- monoclinic ZrO2 (P21/c), interstitial Zr, charge +1, spin 1/2, about C1 symmetry, nucleus: Zr with 7 O at 2.06 to 2.33 Å and 1 Zr at 2.57 Å, 2.57 Å from the atom with the most spin: DD-PBE0 on HSE06 geometries (remark: hardly checked against measurements for such a metal; much of the isotropic part may be the PAW potential's error; the isotropic part is numerically unsure by about 3 MHz; the orbital term is left out, and may be large; the isotropic part lacks core polarization) isotropic ⁹¹Zr hyperfine coupling a 9.80 MHz
- ordered Hf₀.₅Zr₀.₅O₂ (Pc, monoclinic), substitutional Al on the Hf site paired with an O-site vacancy, polar orthorhombic phase, Hf and Zr in alternate (001) planes, charge +2, spin 1/2, on the O site with 2 Hf and 2 Zr at a mean 2.19 Å, about C1 symmetry, nucleus: Zr with 6 O at 2.01 to 2.23 Å, 3.22 Å from the atom with the most spin: r2SCAN on HSE06 geometries (remark: the isotropic part is numerically unsure by about 3 MHz; the isotropic part lacks core polarization; in a test radical the isotropic part was over 25% off the all-electron value) isotropic ⁹¹Zr hyperfine coupling a 2.88 MHz